First-principles data

1. Mo (Im-3m), in tension along [211], other stresses relaxed: DFT-r2SCAN true tensile stress (at 15% tensile strain) 25.7 GPa, true tensile stress (at 17.5% tensile strain) 27.5 GPa, true tensile stress (at 20% tensile strain) 28.2 GPa, true tensile stress (at 21.2% tensile strain) 28.0 GPa, true tensile stress (at 22.5% tensile strain) 25.5 GPa
2. GaN (gallium(III) nitride) (P6_3mc, #186), ordered alloy with Al substituting for 1 of 6 Ga atoms, B4 parent lattice, cell formula Ga5AlN6, cell symmetry P31m, total charge 0, tensile axis [0001], uniaxial stress conditions: DFT-PBEsol true tensile stress (at 14% tensile strain) 34.7 GPa, true tensile stress (at 14.6% tensile strain) 34.7 GPa, true tensile stress (at 15% tensile strain) 34.3 GPa, true tensile stress (at 15.6% tensile strain) 34.0 GPa, true tensile stress (at 16.2% tensile strain) 33.3 GPa, true tensile stress (at 17.5% tensile strain) 27.9 GPa
3. cubic SiC (silicon carbide) (F-43m, #216), [111] tensile deformation with full transverse and shear relaxation: RPBE true tensile stress (at 1% tensile strain) 5.01 GPa, true tensile stress (at 2.5% tensile strain) 12.1 GPa, true tensile stress (at 5% tensile strain) 22.6 GPa, true tensile stress (at 7.5% tensile strain) 31.3 GPa, true tensile stress (at 10% tensile strain) 37.9 GPa, true tensile stress (at 12.5% tensile strain) 41.9 GPa
4. Ru (Fm-3m), in tension along [111], other stresses relaxed: DFT-PBEsol (remark: past the first instability in r2SCAN) true tensile stress (at 5% tensile strain) 26.8 GPa, true tensile stress (at 7.5% tensile strain) 36.7 GPa, true tensile stress (at 10% tensile strain) 44.2 GPa, true tensile stress (at 12.5% tensile strain) 49.5 GPa, true tensile stress (at 15% tensile strain) 52.7 GPa, true tensile stress (at 17.5% tensile strain) 54.2 GPa
5. cubic CoSi2 (cobalt disilicide) (Fm-3m, #225), CaF2-type, under uniaxial tensile stress along [100]: DFT-r2SCAN (remark: run without spin, though a magnetic state lies lower at the highest stress; past the first instability in r2SCAN) true tensile stress (at 60% tensile strain) 42.5 GPa, true tensile stress (at 62.5% tensile strain) 42.2 GPa, true tensile stress (at 65% tensile strain) 41.8 GPa
6. Si (Fd-3m), ordered alloy with C on 1 of 32 Si sites, neutral Si31C cell of symmetry I-43m, in tension along [111], other stresses relaxed: DFT-PBEsol true tensile stress (at 13.8% tensile strain) 19.1 GPa, true tensile stress (at 14.4% tensile strain) 19.3 GPa
7. cubic TiN (titanium mononitride) (Fm-3m, #225), [111] tensile deformation with full transverse and shear relaxation: DFT-r2SCAN true tensile stress (at 1% tensile strain) 4.57 GPa, true tensile stress (at 2.5% tensile strain) 11.3 GPa, true tensile stress (at 5% tensile strain) 22.1 GPa, true tensile stress (at 7.5% tensile strain) 32.5 GPa, true tensile stress (at 10% tensile strain) 42.5 GPa, true tensile stress (at 12.5% tensile strain) 52.0 GPa
8. hexagonal Si3N4 (silicon nitride) (P6_3/m, #176), isostructural with β-Si3N4, uniaxial deformation normal to the (11-20) plane, Poisson contraction not allowed: DFT-PBEsol true tensile stress (at 1.2% tensile strain) 4.86 GPa, true tensile stress (at 3% tensile strain) 11.9 GPa, true tensile stress (at 6% tensile strain) 23.0 GPa, true tensile stress (at 9% tensile strain) 32.9 GPa, true tensile stress (at 12% tensile strain) 41.4 GPa, true tensile stress (at 15% tensile strain) 48.3 GPa